[r2SCAN+rVV10] T-phase (P42/nmc) ZrO2 (101) film with 5 layers of metal ions and vacuum on both sides, indices based on a 3.6 × 3.6 × 5.2 Å unit cell, -1.5% in-plane biaxial strain, no adsorbates (remark: not checked against measurements): surface energy (mean of both faces, relative to the equally strained crystal) = 1.36 J m-2, total energy minus that of the strain-free bulk P21/c structure = 444.6 meV per cation, energy of the equally strained parent crystal relative to the unstrained bulk monoclinic (P21/c) phase = 70.7 meV per cation, absolute electrostatic potential energy difference between the vacuum regions on either side of the slab = 0.00 eV